Ge7Si4C (Cm, monoclinic)
functional: DFT (r2SCAN)
average DOS within approximately ±0.4 eV of the Fermi level: 0.065 states/eV per atom

Nb2CrFe3 (P63/mmc, hexagonal)
functional: WC
remark: doubtful
average DOS within approximately ±0.4 eV of the Fermi level: 1.347 states/eV per atom
spin polarization P close to the Fermi level: -9.08 %
largest single-site spin moment (m_max): 1.534 μ_B

IrO2 (Pa-3), Si substituting for O, 1 in 32
functional: DFT (PBEsol)
average DOS within approximately ±0.4 eV of the Fermi level: 0.587 states/eV per atom

Rh2Ir5Pt (C222)
functional: hybrid DFT (HSE06)
average DOS within approximately ±0.4 eV of the Fermi level: 0.776 states/eV per atom
Voigt–Reuss–Hill shear modulus: 215.7 GPa
E_Hill: 539.2 GPa
max. Γ phonon freq. (computed cell): 227.9 cm⁻¹
mixing enthalpy with respect to I4/mmm RhPt3 and I4/mmm RhIr3: 13.51 meV/atom
ν (Hill average): 0.250

HfPd6Ag (P4/mmm, tetragonal)
functional: hybrid DFT (HSE06)
average DOS within approximately ±0.4 eV of the Fermi level: 0.519 states/eV per atom

YCo2P2 (P4/nmm)
functional: DFT (r2SCAN)
average DOS within approximately ±0.4 eV of the Fermi level: 0.460 states/eV per atom
spin polarization P close to the Fermi level: -0.60 %
largest single-site spin moment (m_max): 0.791 μ_B

Pd5AuAs (P4/mmm, tetragonal), Pt_Pd (11-fold site), 1/20 substitution
functional: DFT (PBEsol)
average DOS within approximately ±0.4 eV of the Fermi level: 0.553 states/eV per atom

hexagonal Nb5Ge3, neutral O_i, cell size N_atoms = 32
functional: hybrid DFT (HSE06)
average DOS within approximately ±0.4 eV of the Fermi level: 0.460 states/eV per atom

Zr4SnSe5Te5 (P3m1, trigonal), P_Se (site 5 of 5), 1/20 substitution
functional: TASK
average DOS within approximately ±0.4 eV of the Fermi level: 0.151 states/eV per atom

Ti4V3C2N5 (P-1), neutral V vacancy (next to 2 C and 4 N), 28-atom cell
functional: MS1
average DOS within approximately ±0.4 eV of the Fermi level: 0.355 states/eV per atom

VPdS2 (P-6m2, hexagonal)
functional: HISS
average DOS within approximately ±0.4 eV of the Fermi level: 0.310 states/eV per atom

RuAl5 (I4/mcm)
functional: TM
average DOS within approximately ±0.4 eV of the Fermi level: 0.453 states/eV per atom

La3Rh2 (R-3, rhombohedral), neutral V_La (14-fold site), cell size N_atoms = 30
functional: DFT (PBEsol)
average DOS within approximately ±0.4 eV of the Fermi level: 0.729 states/eV per atom

NiAu3As8 (R-3, rhombohedral)
functional: DFT (PBEsol)
average DOS within approximately ±0.4 eV of the Fermi level: 0.410 states/eV per atom

La3Zn2Sn2 (Immm), neutral La vacancy (7-fold site), 35-atom cell
functional: AM05
average DOS within approximately ±0.4 eV of the Fermi level: 0.849 states/eV per atom

Sc7TaAg4Zn4 (I4/mmm, tetragonal), two dopants in close proximity
functional: r2SCAN+SOC
average DOS within approximately ±0.4 eV of the Fermi level: 0.786 states/eV per atom

Ti6RhCu (Fmmm, orthorhombic)
functional: hybrid DFT (HSE06)
average DOS within approximately ±0.4 eV of the Fermi level: 0.661 states/eV per atom

WTi3Mo2C6 (C2/m), neutral Ti vacancy (site 2 of 2), 36-atom cell
functional: DFT (r2SCAN)
average DOS within approximately ±0.4 eV of the Fermi level: 0.302 states/eV per atom

Zr7C2N5 (C2/m, monoclinic)
functional: hybrid DFT (HSE06)
average DOS within approximately ±0.4 eV of the Fermi level: 0.232 states/eV per atom

Zr3Te2 (I4/mmm), I substituting for Te, 1 in 10
functional: BEEF-vdW
average DOS within approximately ±0.4 eV of the Fermi level: 0.737 states/eV per atom

MnMo11Ru4C8N8 (P3m1, trigonal)
functional: DFT (r2SCAN)
average DOS within approximately ±0.4 eV of the Fermi level: 0.533 states/eV per atom

ZrTi6N7 (I4/mmm, tetragonal), C_N (site 1 of 4), 14.3% C-doped
functional: DFT (LDA)
average DOS within approximately ±0.4 eV of the Fermi level: 0.387 states/eV per atom

Co16Ga15Ni (Fm-3m)
functional: DFT (PBEsol)
average DOS within approximately ±0.4 eV of the Fermi level: 0.660 states/eV per atom

CaZnSn (F-43m), neutral Ca-on-Sn antisite, 24-atom cell
functional: r2SCAN+SOC
average DOS within approximately ±0.4 eV of the Fermi level: 0.277 states/eV per atom